Simulation summary

| formula | space group | functional | volume [Å³/atom] |
|---|---|---|---|
| Mn2FeSi3 | Cmmm | SevenNet-0 (machine-learned potential) | 13.8 |
| Ca$_2$GaNbO$_6$ | I4/m, tetragonal | LDA | 11.2 |